NbW2Pt2Al4 (space group C222) by GGA-PBEsol (remark: without LO-TO splitting) → ω_max(Γ) 372 cm^-1
FePt₃B₄ (space group Pmm2) by MACE-MPA-0 (machine-learned potential) (remark: without LO-TO splitting) → ω_max(Γ) 616 cm^-1